Computed values

Calculations on Au2In2SeS3 (Cm) with GGA-PBEsol yield a static εr of 10.